Compound  Space group  System  Theory  Remark  Result
W2Pt2AlCu  P4mm  1 + 1 superlattice  EAM (force field)  -  elastic-constant Debye temperature T<sub>D</sub> 213.5 K
CuAl4  C2/m  -  SCAN  doubtful: it includes the strain energy of another functional's geometry  formation enthalpy -0.1 eV per atom